Simulation summary

[HSE06 on r2SCAN geometries] gallium(III) arsenide (GaAs) in No. 216, C substituting for As at the Ga core of a 90° Shockley partial, Burgers vector 1/6⟨112⟩, line along ⟨110⟩, glide plane (111), core structure: glide set, with the double-period reconstruction, one defect per 16.0 Å of line (remark: the same calculation in r2SCAN missed its lab check in Si; the core shifts or is rebuilt, so it depends on the defects' spacing; includes the potential of a charged line, which depends on the cell): binding energy to the dislocation (positive = attractive) at a Fermi level 0.45 eV above the VBM = 0.85 eV, binding energy to the dislocation (positive = attractive) at a Fermi level 1.19 eV above the VBM = -0.01 eV
[dielectric-dependent r2SCAN hybrid on r2SCAN geometries] elemental silicon (Si) in No. 227, substitutional B on the Si site at the 90° Shockley partial dislocation, Burgers vector 1/6⟨112⟩, line along ⟨110⟩, glide plane (111), core structure: glide set, with the single-period reconstruction, one defect per 15.4 Å of line (remark: the same calculation in r2SCAN missed its lab check): binding energy to the dislocation in charge state -1 (positive = attractive) = 0.44 eV
[r2SCAN] GaN in P63mc, interstitial H at the threading edge (a-type) dislocation, Burgers vector 1/3⟨11-20⟩, line along [0001], glide plane (1-100), core structure: 5/7 ring, one defect per 10.4 Å of line (remark: this method missed its lab check in Si): binding energy to the dislocation (positive = attractive) at a Fermi level 1.14 eV above the VBM = 2.61 eV, binding energy to the dislocation (positive = attractive) at a Fermi level 1.99 eV above the VBM = 3.88 eV
[PBEsol] Ir in Fm-3m, interstitial H at the 1/2⟨110⟩ edge dislocation, Burgers vector 1/2⟨110⟩, line along ⟨112⟩, glide plane (111), one defect per 9.4 Å of line (remark: the same calculation in r2SCAN missed its lab check in other metals): segregation energy to the dislocation, sign chosen so that positive means attraction = 0.61 eV
[r2SCAN on PBEsol geometries] metallic rhodium (Rh) in No. 225, substitutional Zr (Rh site) at the 1/2⟨110⟩ dislocation of 60° character, Burgers vector b = 1/2⟨110⟩, ξ = ⟨110⟩, glide on (111), linear defect density of 1 per 8.0 Å (remark: this method missed its lab check in other metals): segregation energy to the dislocation, sign chosen so that positive means attraction = 0.76 eV
[PBEsol] wolfram (W) in No. 229, substitutional Ru on the W site at the 1/2⟨111⟩ edge dislocation, Burgers vector b = 1/2⟨111⟩, ξ = ⟨112⟩, glide on (110), linear defect density of 1 per 7.7 Å (remark: the same calculation in r2SCAN missed its lab check): segregation energy to the dislocation, sign chosen so that positive means attraction = 1.25 eV
[PBEsol] copper (Cu) in No. 225, substitutional Mo (Cu site) at the 1/2⟨110⟩ dislocation of 60° character, Burgers vector b = 1/2⟨110⟩, ξ = ⟨110⟩, glide on (111), linear defect density of 1 per 7.6 Å (remark: the same calculation in r2SCAN missed its lab check): segregation energy to the dislocation, sign chosen so that positive means attraction = 0.18 eV
[HSE06 on r2SCAN geometries] carborundum (SiC) in No. 186, substitutional S on the C site at the C-core 30° Shockley partial in the basal plane, 4H polytype, Burgers vector 1/3⟨1-100⟩, line along ⟨11-20⟩, glide plane (0001), core structure: glide set, with its core atoms paired along the line, one defect per 12.3 Å of line (remark: the same calculation in r2SCAN missed its lab check in Si): defect–dislocation interaction energy at EF = Eg/2 above the VBM, attraction counted as positive, charge 0 at the core and +2 in bulk = 1.84 eV, binding energy to the dislocation in charge state +2 (positive = attractive) = 0.70 eV, binding energy to the dislocation in charge state +1 (positive = attractive) = 2.59 eV, binding energy to the dislocation in charge state 0 (positive = attractive) = 4.08 eV